First-principles data

According to r2SCAN meta-GGA, the (010) surface of LaAu in Cmcm (11.4 Å film) has a work function of 2.74 eV.
According to DFT-LDA, the (010) surface of AuCuIn8 in C222 (6.0 Å film) has a work function of 4.12 eV.
At the PW91 level, Co2Ag2Al3(010) in Cm, No. 8 (7.1 Å film) shows a work function of 3.97 eV.
According to DFT (PBEsol), TaMoCN(11-20) in P3m1, No. 156 (7.3 Å film) has a work function of 3.92 eV.